Simulation summary

The etch step (*Ge)(*GeH)2GeH + HF(g) → (*Ge)(*GeH)GeHF + *GeH2 (HF breaking the Ge-Ge chain bond) on Ge(110) with a monolayer of H (one on each outermost Ge atom) (in-plane cell area of 1.36 nm²) was studied in RPBE//r2SCAN+rVV10 (remark: not checked against measurements), where its energy of adsorption before reaction (negative = favourable) equals -0.01 eV and its reaction energy from separated reactants to product equals 1.01 eV. Within r2SCAN+rVV10, a gain peak (mostly the O-H stretch of OH bonded to Si) in the infrared difference spectrum (after less before, reacting groups only, field normal to the surface, 20 cm-1 line width) of the step H2O(g) → OH* + H* (at the two atoms of one dimer (bare Si and bare Si)) on bare Si(001)-2×1 (simulation cell of 2.4 nm²) (remark: not checked against measurements; this method's intensities are noisy on Si and Ge, and weak ones by twofold or more; the product may have lower forms) is found to have an IR intensity gain per cell, expressed as a single line of equal peak height of 20 km/mol.